Computed values

Compound	System	Functional	Remark	+2/+1 trap level above the InP valence band edge [eV]	+1/0 trap level above the InP valence band edge [eV]
V_P-F complex near the interface of Al2O3 on In-terminated InP(001)	2.0 Å into the InP from interface 1, the upper cation-terminated (001) face of InP against Al2O3	HSE06 hybrid DFT	one site in one model; a metastable level; includes a wider rearrangement of the stack; its depth differs with its charge; this method missed its lab check	0.80	0.04